Relaxed structures from a DFT study of the reaction O-Zr(NEtMe)3* + H2O → O-Zr(NEtMe)2(OH)* + HNEtMe (co-reactant's ligand exchange; following O-H* + Zr(NEtMe)4 → O-Zr(NEtMe)3* + HNEtMe; the grafted Zr is bonded to one O and one OH of the surface) on hydroxylated hexagonal La2O3(0001), with 10.0 OH per nm²

They can include metastable forms and reference structures, such as a clean host or a free molecule. Learned potentials proposed many of the starting structures, and made any amorphous part.

A slab (C6H28La36N2O61Zr), relaxed in r2SCAN+rVV10 with the first 45 atoms held:
134
Lattice="11.7859 0 0 -5.893 10.2069 0 0 0 30" pbc="T T F"
O 1.963 1.134 6
O 5.891 1.134 6
O 9.82 1.134 6
O -0.001 4.536 6
O 3.927 4.536 6
O 7.856 4.536 6
O -1.966 7.938 6
O 1.963 7.938 6
O 5.891 7.938 6
La -0.001 2.267 6.603
La 3.928 2.267 6.603
La 7.856 2.267 6.603
La -1.965 5.67 6.603
La 1.963 5.67 6.603
La 5.892 5.67 6.603
La -3.93 9.072 6.603
La -0.001 9.072 6.603
La 3.928 9.072 6.603
O 3.926 0 8.106
O 7.855 0 8.106
O 11.784 0 8.106
O 1.962 3.402 8.106
O 5.891 3.402 8.106
O 9.82 3.402 8.106
O -0.002 6.805 8.106
O 3.926 6.805 8.106
O 7.855 6.805 8.106
La 1.96 1.131 9.585
La 5.888 1.131 9.585
La 9.817 1.131 9.585
La -0.005 4.533 9.585
La 3.924 4.533 9.585
La 7.853 4.533 9.585
La -1.969 7.936 9.585
La 1.96 7.936 9.585
La 5.888 7.936 9.585
O -0.004 2.265 10.241
O 3.924 2.265 10.241
O 7.853 2.265 10.241
O -1.968 5.668 10.241
O 1.96 5.668 10.241
O 5.889 5.668 10.241
O -3.933 9.07 10.241
O -0.004 9.07 10.241
O 3.924 9.07 10.241
O 5.894 7.948 11.944
O 5.864 1.038 12.004
O 1.897 1.175 12.039
O 9.89 1.2 12.024
O 3.956 4.572 12.105
O 7.757 4.555 12.096
O -1.885 7.868 12.138
O 1.95 7.901 12.154
O 0.009 4.546 12.25
La 3.907 2.23 12.683
La 7.832 2.195 12.695
La -2.067 5.607 12.724
La 5.866 5.796 12.736
La -3.946 9.068 12.686
La 0.018 9.077 12.705
La 3.999 9.134 12.722
La -0.014 2.245 12.796
La 2.036 5.636 12.8
O -5.643 9.972 14.18
O 5.814 2.689 14.261
O 9.163 3.22 14.348
O -4.037 7.111 14.261
O 4.106 7.348 14.283
O 3.663 0.053 14.367
O 8.173 0.209 14.354
O 2.464 3.189 14.353
H 5.822 3.587 14.683
O -1.633 5.833 15.053
O 0.085 8.608 15.088
O 5.787 5.157 15.184
O 1.751 5.851 15.219
O -0.125 2.4 15.506
La 1.816 1.158 15.557
La 8.012 4.72 15.76
La 5.95 7.762 15.782
La -2.086 8.001 15.761
La 2.288 8.1 15.829
La 5.79 0.749 15.882
La 9.521 1.46 15.935
La 3.649 4.546 15.981
La -0.034 4.648 16.212
O 7.177 2.632 16.743
O 4.502 9.511 16.705
O 3.846 2.153 16.82
O -4.083 9.327 16.853
O 4.153 6.66 17.156
O 1.809 10.157 17.209
O 7.896 6.558 17.277
O -2.028 3.62 17.374
H 4.218 9.371 17.616
O -1.167 9.502 17.573
H 3.833 1.897 17.75
H 7.363 2.445 17.67
O -0.977 6.555 17.744
H -3.655 9.297 17.716
O 1.888 4.475 17.768
H -1.875 6.277 17.977
H 3.763 6.806 18.024
H 1.574 6.418 18.181
H -3.971 6.91 18.167
O 1.522 7.394 18.179
H 1.674 10.038 18.175
H 9.512 3.748 18.294
H 1.961 4.027 18.614
Zr -0.257 8.333 18.814
H 5.79 1.343 19.3
H 3.473 8.895 19.508
H 7.43 1.623 19.909
N 0.863 9.802 19.915
C 6.519 1.011 20.048
H 9.393 0.344 20.151
H -1.652 5.719 20.18
N -1.668 7.804 20.264
H -2.107 9.838 20.324
C 3.299 9.505 20.399
H -3.214 6.412 20.669
C -2.117 6.526 20.754
H -3.401 8.802 20.92
C -2.302 8.933 20.919
C 1.854 9.311 20.861
H 6.117 1.28 21.04
H 1.693 8.237 21.028
H 4.013 9.199 21.167
H -1.868 6.348 21.811
H 1.714 9.79 21.844
C -1.823 9.188 22.347
H -0.744 9.356 22.346
H -2.314 10.066 22.775
H -2.036 8.338 22.997

A slab (C6H28La36N2O61Zr), relaxed in r2SCAN+rVV10 with the first 45 atoms held:
134
Lattice="11.7859 0 0 -5.893 10.2069 0 0 0 30" pbc="T T F"
O 1.963 1.134 6
O 5.892 1.134 6
O 9.82 1.134 6
O -0.001 4.536 6
O 3.927 4.536 6
O 7.856 4.536 6
O -1.966 7.938 6
O 1.963 7.938 6
O 5.892 7.938 6
La -0.001 2.267 6.603
La 3.928 2.267 6.603
La 7.856 2.267 6.603
La -1.965 5.67 6.603
La 1.963 5.67 6.603
La 5.892 5.67 6.603
La -3.93 9.072 6.603
La -0.001 9.072 6.603
La 3.928 9.072 6.603
O 3.926 0 8.106
O 7.855 0 8.106
O 11.784 0 8.106
O 1.962 3.402 8.106
O 5.891 3.402 8.106
O 9.82 3.402 8.106
O -0.002 6.805 8.106
O 3.926 6.805 8.106
O 7.855 6.805 8.106
La 1.96 1.131 9.585
La 5.888 1.131 9.585
La 9.817 1.131 9.585
La -0.005 4.533 9.585
La 3.924 4.533 9.585
La 7.853 4.533 9.585
La -1.969 7.936 9.585
La 1.96 7.936 9.585
La 5.888 7.936 9.585
O -0.004 2.265 10.241
O 3.924 2.265 10.241
O 7.853 2.265 10.241
O -1.968 5.668 10.241
O 1.96 5.668 10.241
O 5.889 5.668 10.241
O -3.933 9.07 10.241
O -0.004 9.07 10.241
O 3.924 9.07 10.241
O 5.897 7.951 11.942
O 5.865 1.038 12.002
O 1.892 1.174 12.048
O 9.89 1.199 12.025
O 7.753 4.547 12.095
O 3.957 4.57 12.105
O -1.883 7.872 12.138
O 0.009 4.545 12.248
O 1.951 7.904 12.157
La 3.907 2.23 12.686
La 7.832 2.193 12.699
La -2.072 5.607 12.716
La 5.867 5.798 12.739
La -3.945 9.065 12.686
La 0.018 9.079 12.707
La 4.002 9.132 12.722
La -0.019 2.252 12.794
La 2.038 5.636 12.795
O -4.038 7.096 14.248
O -5.633 9.941 14.205
O 5.807 2.669 14.271
O 9.165 3.217 14.347
O 4.118 7.346 14.281
O 3.672 0.066 14.367
O 8.197 0.198 14.368
O 2.456 3.202 14.354
H 5.827 3.567 14.69
O -1.622 5.828 15.028
O 0.089 8.625 15.096
O 5.793 5.145 15.18
O 1.757 5.866 15.212
La 1.818 1.158 15.55
O -0.13 2.386 15.49
La 8.022 4.73 15.753
La 5.96 7.777 15.783
La -2.079 7.992 15.757
La 2.296 8.106 15.824
La 5.767 0.744 15.906
La 9.518 1.462 15.943
La 3.655 4.556 15.978
La -0.022 4.643 16.181
O 7.212 2.62 16.72
O 4.482 9.506 16.729
O 3.838 2.162 16.836
O -4.075 9.335 16.855
O 4.165 6.659 17.148
O 1.767 10.126 17.244
O 7.9 6.563 17.267
O -2.011 3.644 17.372
H 4.197 9.334 17.634
O -1.22 9.463 17.589
H 7.384 2.488 17.659
O -0.943 6.588 17.669
H -3.529 9.363 17.652
H 3.819 1.935 17.773
O 1.882 4.496 17.765
H -1.808 6.262 17.955
H 3.759 6.827 18.005
H -3.966 6.966 18.137
H 1.622 6.433 18.204
O 1.59 7.411 18.202
H 1.657 10.096 18.217
H 9.564 3.788 18.299
H 1.955 4.04 18.607
H 5.896 1.412 18.763
Zr -0.195 8.333 18.801
C 6.177 1.196 19.801
H -3.673 8.876 19.859
N 0.598 9.995 19.908
H 7.076 1.807 20.014
H -0.754 5.522 20.034
H -2.497 5.743 20.219
H 4.1 1.198 20.404
N -1.3 7.518 20.389
H 4.903 2.77 20.589
C -1.51 6.099 20.574
C 5.034 1.689 20.689
H -4.049 7.413 20.786
C -3.594 8.404 20.844
H 8.198 0.069 21.142
H 1.651 8.633 21.107
C 1.371 9.691 21.097
C -2.128 8.319 21.271
H -1.71 9.329 21.314
H -4.183 8.996 21.549
H -1.442 5.82 21.637
H 5.22 1.472 21.743
H 0.824 9.88 22.033
H -2.08 7.917 22.296

A slab (C6H28La36N2O61Zr), relaxed in r2SCAN+rVV10 with the first 45 atoms held:
134
Lattice="11.7859 0 0 -5.893 10.2069 0 0 0 30" pbc="T T F"
O 1.963 1.134 6
O 5.891 1.134 6
O 9.82 1.134 6
O -0.001 4.536 6
O 3.927 4.536 6
O 7.856 4.536 6
O -1.966 7.938 6
O 1.963 7.938 6
O 5.891 7.938 6
La -0.001 2.267 6.603
La 3.928 2.267 6.603
La 7.856 2.267 6.603
La -1.965 5.67 6.603
La 1.963 5.67 6.603
La 5.892 5.67 6.603
La -3.93 9.072 6.603
La -0.001 9.072 6.603
La 3.928 9.072 6.603
O 3.926 0 8.106
O 7.855 0 8.106
O 11.784 0 8.106
O 1.962 3.402 8.106
O 5.891 3.402 8.106
O 9.82 3.402 8.106
O -0.002 6.805 8.106
O 3.926 6.805 8.106
O 7.855 6.805 8.106
La 1.96 1.131 9.585
La 5.888 1.131 9.585
La 9.817 1.131 9.585
La -0.005 4.533 9.585
La 3.924 4.533 9.585
La 7.853 4.533 9.585
La -1.969 7.936 9.585
La 1.96 7.936 9.585
La 5.888 7.936 9.585
O -0.004 2.265 10.241
O 3.924 2.265 10.241
O 7.853 2.265 10.241
O -1.968 5.668 10.241
O 1.96 5.668 10.241
O 5.889 5.668 10.241
O -3.933 9.07 10.241
O -0.004 9.07 10.241
O 3.924 9.07 10.241
O 5.912 1.024 12.021
O 1.875 1.185 12.033
O 9.892 1.168 12.042
O 5.886 7.95 11.959
O 4.018 4.563 12.079
O 7.835 4.589 12.104
O 1.874 7.88 12.112
O -0.026 4.546 12.231
O -1.959 7.902 12.158
La 3.93 2.207 12.674
La 7.886 2.231 12.672
La 2.051 5.617 12.716
La 5.903 5.784 12.722
La -4.005 9.129 12.723
La -0.02 9.062 12.702
La 3.922 9.067 12.715
La 0.002 2.257 12.818
La -2.03 5.634 12.808
O 5.949 2.784 14.168
O 5.596 9.921 14.237
O 2.581 3.235 14.304
O 9.323 3.199 14.339
O 4.014 7.092 14.255
O -4.078 7.394 14.342
O 8.079 0.138 14.379
O 3.656 0.245 14.363
H 5.951 3.66 14.64
O 1.579 5.845 15.002
O -0.1 8.637 15.138
O 5.996 5.194 15.17
O -1.76 5.87 15.256
O 0.113 2.377 15.472
La 9.931 1.187 15.62
La 5.942 0.81 15.692
La 3.755 4.752 15.708
La 5.811 7.789 15.749
La 2.249 1.492 15.933
La 1.996 7.918 15.925
La -2.284 8.099 15.879
La 8.135 4.549 15.956
La 0.038 4.647 16.265
O 4.604 2.657 16.614
O 7.8 2.12 16.749
O -4.492 9.521 16.709
O 3.933 9.388 16.947
O 4.017 6.618 17.241
O 7.711 6.681 17.179
O 4.08 0.077 17.305
O 2.063 3.571 17.341
H 4.45 2.505 17.552
O -1.912 4.049 17.647
H -4.268 9.396 17.638
H 7.655 2.118 17.703
O 1.149 6.401 17.655
O 0.978 9.517 17.733
H 4.058 8.899 17.766
H 3.429 6.531 18.003
H 1.772 9.982 18.018
H 7.716 6.702 18.14
H 0.474 6.904 18.134
H 2.157 3.99 18.202
O -1.259 7.707 18.274
H -2.015 3.591 18.484
H -1.586 6.953 18.771
Zr -0.889 9.712 18.871
H -3.565 8.556 19.26
H 1.437 0.717 19.388
H 5.44 3.264 19.481
H 8.047 0.794 19.579
N 6.007 1.227 19.678
H 4.099 2.114 19.688
H 7.672 2.515 19.724
H 6.127 9.711 19.868
C 5.127 2.337 19.996
C 7.367 1.505 20.071
C -4.7 10.164 20.137
C -3.591 9.11 20.209
N -2.268 9.646 20.463
H -3.862 8.363 20.977
H 1.064 0.466 21.094
H 5.073 2.571 21.07
C 7.638 1.429 21.576
H 8.682 1.664 21.796
C -2.111 10.083 21.833
H 7.426 0.425 21.947
H 4.801 0.23 21.997
H 3.105 0.701 22.102
H 7.014 2.134 22.128
H -2.304 9.266 22.546
